{"compound": "Nb2TiC3", "space_group": "C2/m", "method": "r2SCAN+SOC", "electronic density of states near the Fermi level (within about 0.4 eV) [states/eV per atom]": 0.325}
{"compound": "Mg3ZrIr4", "space_group": "P4/mmm", "method": "r2SCAN+SOC", "electronic density of states near the Fermi level (within about 0.4 eV) [states/eV per atom]": 0.402}